[r²SCAN+rVV10] clean TiN(100), reaction RuO4 → RuO3* + O* at a full inhibitor layer of thiophene (bound by thiophene → C4H3S* + ½ H2; 3.9 per nm²), less one molecule per cell,, 1.78 nm² of surface per supercell (remark: not checked against measurements; an unconfirmed saddle; its electronic state is in doubt; other bonds change too): transition-state energy relative to the separated reactants = -6.11 eV, inhibitor-induced shift in transition-state energy (inhibited minus uninhibited surface, each at its best site) = 0.88 eV